Calculated properties

| Compound | Space group | Theory | Remark | ΔH_f [eV per atom] |
|---|---|---|---|---|
| Re6SiV5 | Cmmm, orthorhombic | DFT-r2SCAN | - | -0.43 |
| Ag2In3Sn3 | C222, orthorhombic | SevenNet-l3i5 (machine-learned potential) | doubtful: it relaxed to a cell whose proportions differ from the given one's by over 8% | 0.07 |
| Fe8S4SeTe3 | I4mm, tetragonal | r2SCAN+D3(BJ) | - | -0.12 |
| CdCl6InRb | P312, trigonal | PET-OMAD-S+D3(BJ) (machine-learned potential) | - | -1.43 |